Computed values

## Ga2InBN4 [Pm]
PET-OMAD-S (machine-learned potential) results
E_f: -0.41 eV per atom

## HfIn2CdO6 [P-6m2]
DFT (PBE) results
remark: doubtful: it includes the strain energy of another functional's geometry
E_f: -1.80 eV per atom

## D022 Al3Mo
DFT (PBE) results
E_f: -0.26 eV per atom

## Co4NiSi10 [I4/m]
PW91 results
remark: doubtful: it includes the strain energy of another functional's geometry
E_f: -0.42 eV per atom

## Ti2HfBa3O9 [Amm2]
DFT (PBEsol) results
remark: doubtful: it includes the strain energy of another functional's geometry
E_f: -3.31 eV per atom

## NiAuIn [P3m1]
SevenNet-l3i5 (machine-learned potential) results
E_f: -0.07 eV per atom

## Zr2HfO6 [I4/mmm]
MACE-MPA-0 (machine-learned potential) results
E_f: -3.52 eV per atom

## MoV2TaSe6 [R3]
DFT (PBE) results
remark: doubtful
E_f: -0.57 eV per atom

## HfNbCN [P-6m2]
DFT (PBEsol) results
E_f: -0.99 eV per atom

## HfSi3O8 [Pmm2]
r2SCAN meta-GGA results
remark: doubtful: it includes the strain energy of another functional's geometry
E_f: -2.89 eV per atom

## ordered PdGe0.25Si0.75 [Pm]
DFT (PBE) results
remark: doubtful: it includes the strain energy of another functional's geometry
E_f: -0.50 eV per atom

## Sc2InGaAl2N6 [C2], C2 order with 43% unlike pairs
DFT (PBEsol) results
E_f: -1.06 eV per atom